With r2SCAN meta-GGA, we obtain for NbNiZn (P-62m) an imaginary part of the interband dielectric function at 0.5 eV of 38, an imaginary part of the interband dielectric function at 0.75 eV of 44, an imaginary part of the interband dielectric function at 1 eV of 39, an imaginary part of the interband dielectric function at 1.25 eV of 33, an imaginary part of the interband dielectric function at 1.5 eV of 35 and an imaginary part of the interband dielectric function at 2 eV of 28. With r2SCAN meta-GGA, we obtain for intermetallic Sr8In (I4/mmm) a shortest Sr–Sr distance of 3.79 Å and a shortest Sr–In bond length of 3.93 Å. With r2SCAN meta-GGA, we obtain for Y6IrSe3S2 (C2/m) an electric field gradient (EFG) V_zz at sulfur nuclei of -0.34 ×10²¹ V/m², a S-site field-gradient asymmetry parameter of 0.39, a size of the S NMR quadrupolar coupling C_Q of 0.571 MHz and a S NQR frequency ν_NQR (highest line) of 0.293 MHz. Calculations on Ba2GeN2 (Cmce) with r2SCAN meta-GGA yield a spectral reflectance R(λ) at 450 nm of 26 %, a spectral reflectance R(λ) at 550 nm of 24 %, a spectral reflectance R(λ) at 633 nm of 22 % and a spectral reflectance R(λ) at 650 nm of 22 %. Calculations on RbNaInBr3 (rubidium sodium indium bromide) (P2_1/m) with r²SCAN+rVV10 shifted to the HSE06 gap yield a refractive index extrapolated to infinite wavelength of 1.79, a high-frequency dielectric constant of 3.22, a real refractive index (589 nm) of 1.86, a long-wavelength birefringence of 0.034, a double refraction for 589 nm light of 0.046 and a V-number of 16. With r2SCAN meta-GGA, we obtain for Au1 Ni1 Rh1 Zn3 Zr3 (P-6) an average Bader volume of Zr of 14.3 Å^3, an average Bader volume of Ni of 18.0 Å^3, an average Bader volume of Rh of 22.2 Å^3, an average Bader volume of Au of 22.6 Å^3 and an average Bader volume of Zn of 15.1 Å^3. Calculations on Cs2AgU3S8 (Cm) with HSE06 hybrid DFT yield a computed energy gap of 0.24 eV. Calculations on intermetallic V3CrFe2 (Cmmm) with r2SCAN meta-GGA yield a C11 of 228 GPa, a C12 of 46.6 GPa, a C13 of 39.2 GPa, a C22 of 231 GPa, a C23 of 40.2 GPa and a C33 of 224 GPa.